Calculated properties

With r²SCAN, we obtain for Zn at a Σ = 7 (321)[-111] symmetric tilt boundary in BCC Mo (substitutional at a Mo site 0.8 Å from the GB plane, one solute per 0.93 nm²) (remark: this method missed its lab check) a segregation energy from substitutional solution in bulk molybdenum (negative when the solute is bound) of -0.33 eV.